First-principles data

Task: estimate the DD-PBE0 on HSE06 geometries result for chlorine replacing oxygen paired with nitrogen replacing oxygen in monoclinic zirconium oxide (charge +1, spin 1/2, on the O site with 3 Zr at a mean 2.09 Å and the O site with 3 Zr at a mean 2.09 Å, about C1 symmetry, nucleus: Cl with 3 Zr at 2.42 to 2.63 Å and 3 O at 2.65 to 2.71 Å, part of the defect, 2.8 Å from the atom with the most spin) (remark: this charge is never the stable one).
Answer: ³⁵Cl NQCC 9.39 MHz and integrated spin magnetization in the atom's Voronoi volume 0.001 electrons